With PBEsol + spin-orbit coupling, we obtain for CaRhSn2 (Cmcm) a plasma energy (a) of 4.7 eV, a plasma energy (b) of 3.6 eV and a plasma energy (c) of 3.7 eV.
Calculations on BaRhCuZn (R3m) with r²SCAN yield a plasma energy of 4.4 eV, a root mean square Fermi speed of 0.58 ×10⁶ m/s, a coupling weighted logarithmic mean phonon energy of 9.6 meV, a coupling weighted root mean square phonon energy of 12 meV, a lambda times mean square phonon energy of 53 meV² and a phonon energy below which half of lambda lies of 9.4 meV.
Calculations on As2NbNi (Pnma) with r²SCAN yield a plasma energy of 2.7 eV, a root mean square Fermi speed of 0.35 ×10⁶ m/s, a states of both spins at Fermi level of 0.36 per eV per atom, an electron phonon coupling lambda of 0.30, a transport electron phonon coupling of 0.31 and a phonon energy below which half of the transport coupling lies of 19 meV.
Calculations on Hf3B4 (Immm) with r²SCAN yield a plasma energy (a) of 5.7 eV, a plasma energy (b) of 3.8 eV and a plasma energy (c) of 3.3 eV.
Calculations on Al3AuY (I4mm) with PBEsol + spin-orbit coupling yield a plasma energy (a) of 4.4 eV and a plasma energy (c) of 3.1 eV.
Calculations on MgCu2-type Fe2Sc with GGA-PBEsol yield a plasma energy (carriers by spin, majority) of 2.3 eV, a states at Fermi level (carriers by spin, majority) of 0.47 per eV per atom, an electron phonon coupling lambda (carriers by spin, majority) of 0.31, a transport electron phonon coupling (carriers by spin, majority) of 0.34, a plasma energy (carriers by spin, minority) of 2.9 eV and a states at Fermi level (carriers by spin, minority) of 0.28 per eV per atom.
Calculations on VPt3 (Pm-3m) with GGA-PBEsol yield a plasma energy (carriers by spin, majority) of 4.0 eV, a states at Fermi level (carriers by spin, majority) of 1.02 per eV per atom, an electron phonon coupling lambda (carriers by spin, majority) of 0.58, a transport electron phonon coupling (carriers by spin, majority) of 0.68, a plasma energy (carriers by spin, minority) of 2.2 eV and a states at Fermi level (carriers by spin, minority) of 0.15 per eV per atom.
Calculations on Mn5Si3-type Si3Y5 with r²SCAN yield a plasma energy of 1.7 eV, a root mean square Fermi speed of 0.23 ×10⁶ m/s, a coupling weighted logarithmic mean phonon energy of 13 meV, a coupling weighted root mean square phonon energy of 19 meV, a lambda times mean square phonon energy of 110 meV² and a phonon energy below which half of lambda lies of 14 meV.
With r²SCAN, we obtain for Si2Ti3 (P4/mbm) a plasma energy of 3.5 eV, a root mean square Fermi speed of 0.31 ×10⁶ m/s, a coupling weighted logarithmic mean phonon energy of 28 meV, a coupling weighted root mean square phonon energy of 32 meV, a lambda times mean square phonon energy of 320 meV² and a phonon energy below which half of lambda lies of 26 meV.
With GGA-PBEsol, we obtain for MnPd6V (P4/mmm) a plasma energy (carriers by spin, each) of 2.1 eV, a states at Fermi level (carriers by spin, each) of 0.30 per eV per atom, an electron phonon coupling lambda (carriers by spin, each) of 0.20 and a transport electron phonon coupling (carriers by spin, each) of 0.22.
Calculations on LuCoC2 (Amm2) with r²SCAN yield a plasma energy of 2.6 eV, a root mean square Fermi speed of 0.26 ×10⁶ m/s, a states of both spins at Fermi level of 0.42 per eV per atom, an electron phonon coupling lambda of 0.32, a transport electron phonon coupling of 0.34 and a phonon energy below which half of the transport coupling lies of 36 meV.
With r²SCAN, we obtain for In3Ir2Y3 (P-62m) a plasma energy of 3.9 eV, a root mean square Fermi speed of 0.48 ×10⁶ m/s, a states of both spins at Fermi level of 0.58 per eV per atom, an electron phonon coupling lambda of 0.65, a transport electron phonon coupling of 0.76 and a phonon energy below which half of the transport coupling lies of 8.5 meV.
Calculations on Al2Zr3 (P4_2/mnm) with r²SCAN yield a plasma energy of 2.7 eV, a root mean square Fermi speed of 0.22 ×10⁶ m/s, a coupling weighted logarithmic mean phonon energy of 12 meV, a coupling weighted root mean square phonon energy of 16 meV, a lambda times mean square phonon energy of 240 meV² and a phonon energy below which half of lambda lies of 12 meV.
Calculations on SmCuPb (P63mc) with r²SCAN yield a plasma energy of 1.8 eV, a root mean square Fermi speed of 0.48 ×10⁶ m/s, a states of both spins at Fermi level of 0.13 per eV per atom, an electron phonon coupling lambda of 0.09, a transport electron phonon coupling of 0.10 and a phonon energy below which half of the transport coupling lies of 12 meV.
Calculations on Ca2PdPt2 (Immm) with r²SCAN yield a plasma energy of 3.6 eV, a root mean square Fermi speed of 0.53 ×10⁶ m/s, a states of both spins at Fermi level of 0.37 per eV per atom, an electron phonon coupling lambda of 0.25, a transport electron phonon coupling of 0.21 and a phonon energy below which half of the transport coupling lies of 10 meV.
Calculations on Y2CuAuAl6 (P4mm) with r²SCAN yield a plasma energy of 4.3 eV, a root mean square Fermi speed of 0.74 ×10⁶ m/s, a states of both spins at Fermi level of 0.24 per eV per atom, an electron phonon coupling lambda of 0.25, a transport electron phonon coupling of 0.26 and a phonon energy below which half of the transport coupling lies of 15 meV.
Calculations on GaNi2SiY (P4/nmm) with r²SCAN yield a plasma energy (a) of 5.3 eV and a plasma energy (c) of 3.8 eV.
Calculations on Hf6NiSb2 (P-62m) with PBEsol + spin-orbit coupling yield a plasma energy (a) of 1.3 eV and a plasma energy (c) of 5.2 eV.
Calculations on Hf3Te2 (I4/mmm) with r²SCAN yield a plasma energy of 3.0 eV, a root mean square Fermi speed of 0.49 ×10⁶ m/s, a coupling weighted logarithmic mean phonon energy of 8.7 meV, a coupling weighted root mean square phonon energy of 11 meV, a lambda times mean square phonon energy of 43 meV² and a phonon energy below which half of lambda lies of 8.2 meV.
With r²SCAN, we obtain for AuCTi3 (Pm-3m) a plasma energy of 2.8 eV, a root mean square Fermi speed of 0.35 ×10⁶ m/s, a states of both spins at Fermi level of 0.36 per eV per atom, an electron phonon coupling lambda of 0.20, a transport electron phonon coupling of 0.24 and a phonon energy below which half of the transport coupling lies of 26 meV.
With r²SCAN, we obtain for AlCu3 (P6_3/mmc) a plasma energy of 8.2 eV, a root mean square Fermi speed of 1.01 ×10⁶ m/s, a coupling weighted logarithmic mean phonon energy of 18 meV, a coupling weighted root mean square phonon energy of 23 meV, a lambda times mean square phonon energy of 140 meV² and a phonon energy below which half of lambda lies of 18 meV.
With r²SCAN, we obtain for CuPd2Zn3 (P4/mmm) a plasma energy (a) of 7.0 eV and a plasma energy (c) of 7.4 eV.
With PBEsol + spin-orbit coupling, we obtain for La3NiPd2Sn3 (P-62m) a plasma energy (a) of 1.5 eV and a plasma energy (c) of 2.6 eV.
Calculations on Ag4In8Sr (I4/mmm) with r²SCAN yield a plasma energy (a) of 5.2 eV and a plasma energy (c) of 5.4 eV.
With r²SCAN, we obtain for MnP-type palladium monogermanide (Pnma) a plasma energy of 5.2 eV, a root mean square Fermi speed of 0.80 ×10⁶ m/s, a states of both spins at Fermi level of 0.26 per eV per atom, an electron phonon coupling lambda of 0.32, a transport electron phonon coupling of 0.35 and a phonon energy below which half of the transport coupling lies of 12 meV.
With PBEsol + spin-orbit coupling, we obtain for BaIr2B2 (I4/mmm) a plasma energy of 3.2 eV, a root mean square Fermi speed of 0.54 ×10⁶ m/s, a states of both spins at Fermi level of 0.23 per eV per atom, an electron phonon coupling lambda of 0.26, a transport electron phonon coupling of 0.26 and a phonon energy below which half of the transport coupling lies of 22 meV.
Calculations on CaPd2Si2 (I4/mmm) with r²SCAN yield a plasma energy of 5.3 eV, a root mean square Fermi speed of 0.61 ×10⁶ m/s, a states of both spins at Fermi level of 0.50 per eV per atom, an electron phonon coupling lambda of 0.44, a transport electron phonon coupling of 0.48 and a phonon energy below which half of the transport coupling lies of 14 meV.
Calculations on Ge2Pd2Th (I4/mmm) with PBEsol + spin-orbit coupling yield a plasma energy (a) of 4.2 eV and a plasma energy (c) of 6.0 eV.
With PBEsol + spin-orbit coupling, we obtain for BLaPt2 (P6_222) a plasma energy (a) of 2.2 eV and a plasma energy (c) of 3.0 eV.
With r²SCAN, we obtain for CaSn (Cmcm) a plasma energy of 2.9 eV, a root mean square Fermi speed of 0.50 ×10⁶ m/s, a states of both spins at Fermi level of 0.39 per eV per atom, an electron phonon coupling lambda of 0.29, a transport electron phonon coupling of 0.28 and a phonon energy below which half of the transport coupling lies of 15 meV.
Calculations on Ge2NbTaZr2 (Immm) with r²SCAN yield a plasma energy (a) of 4.7 eV, a plasma energy (b) of 4.7 eV and a plasma energy (c) of 3.5 eV.
With r²SCAN, we obtain for Y2PdPt3Al2 (P3m1) a plasma energy (a) of 5.1 eV and a plasma energy (c) of 3.7 eV.